Simulation summary

Y replacing Mg (YMg) (site 1 of 2) in Zn2MgO3 (Cm) (on 1 of 6 sublattice sites) was studied in r²SCAN (remark: doubtful: it includes the strain energy of another functional's geometry), where its substitution energy equals -0.5 eV.

Within r²SCAN, In substituting for Sb in Hf6NiSb2 (P31m) (1 in 6) (remark: doubtful: it includes the strain energy of another functional's geometry) is found to have a substitution energy of 1.3 eV.

O replacing N (ON) (next to 3 Ge and 1 Zr) in Zr3Ge3N8 (R-3m) (on 1 of 16 sublattice sites) was studied in WC (remark: doubtful: it includes the strain energy of another functional's geometry), where its substitution energy equals -2.2 eV.

Cd replacing Al (CdAl) in GaAlP2 (P-4m2) (on 1 of 8 sublattice sites) was studied in PBEsol (remark: doubtful: it includes the strain energy of another functional's geometry), where its substitution energy equals 1.9 eV.